First-principles data

Ti2Ni(100) (space group I4/mcm, No. 140), 11.9 Å slab by HSEsol -> calculated band gap 0.00 eV
HfTiPt2S8 (space group P2/m, No. 10) by optB88-vdW -> calculated band gap 0.62 eV
HfAsP(100) (space group P4/nmm, No. 129), 14.3 Å slab by HSE06 -> calculated band gap 0.00 eV
MgSc2Au4In (space group R-3m), (11-20) surface, 9.4 Å film by HSE06 -> calculated band gap 0.00 eV
Zr2NiAsP (space group P63/mmc, No. 194) by HSE12 -> calculated band gap 0.00 eV
Hf4TiSSe9 (space group Cm, No. 8), 2D form, 1 monolayer by HSE06+D3 -> calculated band gap 1.00 eV
Co3NiAu2Cu2N2 (space group Fmmm, No. 69) by r²SCAN -> calculated band gap 0.00 eV
Ba2MgF6(10-10) (space group P-3m1, No. 164), 9.9 Å slab by GW (G0W0 from PBEsol) (remark: doubtful) -> calculated band gap 8.29 eV
TaAu2Cu (space group P4/mmm, No. 123) by r²SCAN+SOC -> calculated band gap 0.00 eV
Nb4B2SnS (space group P-6m2), (11-20) surface, 8.2 Å film by MS-B86bl -> calculated band gap 0.00 eV
PtBr3 (platinum tribromide) (space group C2/c, No. 15) by HSE06 -> calculated band gap 1.63 eV
Ba2PdGe, (11-20) surface slab, ~9 Å thick, indexed on the ordered crystal's axes, outermost Pd replaced by Au by vdW-DF-cx -> calculated band gap 0.00 eV
ordered Rb0.6Li0.4I(010) (space group Immm, No. 71), 12.2 Å slab by HISS -> calculated band gap 4.66 eV
ZnInAsSe(11-20) (space group R3m, No. 160), 4.2 Å slab by HSE06 -> calculated band gap 2.65 eV
V2TaNb2C5(110) (space group C2/m, No. 12), 11.6 Å slab by HSE06 -> calculated band gap 0.00 eV
Ba2ZnBi2 (space group Cmc21, No. 36) by HSEsol -> calculated band gap 0.24 eV